Computed values

crystal & symmetry & case & theory & remark & result \\
\hline
reaction AlH2(hfac)* → AlH(hfac)* + H* on Cu(111) & - & hfac: hexafluoroacetylacetonate & harmonic transition-state theory on rev-vdW-DF2 & this method missed its lab check on barriers; a bond is so stretched that an adsorbate may be little more than its pieces; the saddle is mainly another motion than the bond's breaking & log10 of the forward rate constant in s⁻¹ at 200 °C 12.8; log10 of the forward rate constant in s⁻¹ at 300 °C 12.9; log10 of the forward rate constant in s⁻¹ at 400 °C 12.9 \\
diffusion of the pair of substitutional S and a vacancy on Al sites along the Σ5 (310)[001] symmetric tilt grain boundary in CsCl-type IrAl & - & - & RPBE & not checked against measurements & segregation energy relative to the same defect in bulk IrAl (negative = favourable) -1.88 eV \\
α-Al2O3 with a hydroxylated (1-102) facet carrying terminal OH at 4.1 nm⁻² and bridged OH at 4.1 nm⁻² & - & surface Al atom (bonded to 5 O, and to O of the adsorbate; 1.6 Å below the adsorbate-free surface's top heavy atom) beside intact adsorbed EtOH, coverage 0.82 per nm² & HSE06 ΔSCF on r2SCAN+rVV10 geometries & its calibration, in a metal, may not carry over & Al 2p3/2 binding energy (referenced to the vacuum level of the adsorbate-free surface, calibrated to one measured line) 79.18 eV \\
2H-MoSe2 (space group P63/mmc) with Br replacing 2.08% of the Se atoms (6.7×10²⁰ cm⁻³) & - & bulk layered crystal, periodic array of neutral dopants, at the undoped r2SCAN+rVV10 lattice, site symmetry 3m & r2SCAN+rVV10 & not checked against measurements & mean bond distance between the bromine atom and its first neighbours 2.622 angstrom; distance of Br from the ideal lattice position 0.10 angstrom; mean bond distance between the atom to be replaced and its first neighbours in the perfect host crystal 2.530 angstrom \\
reaction Ti(N(CH3)2)3Cp(g) + 1/2 Si2Cl6(g) → TiSi(s) + 4 C2H4(g) + 3 HCN(g) + 1/2 H2(g) + 3 HCl(g) & - & - & RPBE//rev-vdW-DF2 & this method missed its lab check, putting depositions too far uphill & electronic reaction energy ΔEr 8.00 eV; Gibbs free energy change at 200 °C for gaseous reactants and products each at 1 bar 0.54 eV; Gibbs free energy change at 300 °C for gaseous reactants and products each at 1 bar -0.82 eV; Gibbs free energy change at 400 °C for gaseous reactants and products each at 1 bar -2.17 eV \\
gas-phase dissociative ionization e⁻ + MnCp(CO)(PH3) → Mn(CO)(PH3) + Cp⁺ + 2 e⁻ & - & - & PBE0-D3(BJ)//ωB97X-D3(BJ) & not checked against measurements; a ground state's spin is unsure & thermochemical threshold at 0 K 11.75 eV \\
rutile titanium dioxide & P4_2/mnm, tetragonal & Mo_Ti center, charge +1, spin 1/2, about Cs symmetry, nucleus: Ti with 6 O at 1.93 to 2.01 Å, 3.61 Å from the atom with the most spin, mean of 2 alike & DD-PBE0 on HSE06 geometries & its structure isn't quite that of the measured centre & Voronoi spin population of the atom 0.014 electrons \\
4H-silicon carbide & P6_3mc, hexagonal & nearest-neighbor Mg_Si–F_C pair, 4H polytype, charge 0, spin 1/2, on the hexagonal site of C and the quasi-cubic site of Si, about C1 symmetry, nucleus: Si with 3 C at 1.85 to 1.86 Å, with the most spin & PBEsol on HSE06 geometries & this charge is never the stable one; the isotropic part lacks core polarization & ²⁹Si Fermi contact term -245 MHz; anisotropic HF interaction constant b for ²⁹Si (defined by A∥ = a + 2b) -51.2 MHz \\